First-principles data

r2SCAN meta-GGA run on orthorhombic Y3Se2S (space group Immm, No. 71) finished: ε2^inter(3 eV) = 1.5, ε2^inter(5 eV) = 5.2
r2SCAN meta-GGA run on cubic Y4Rh7Si6 (yttrium rhodium silicide) (space group Im-3m, No. 229) finished: average Bader charge of Y = 1.77 e, average Bader charge of Rh = -0.98 e, average Bader charge of Si = -0.03 e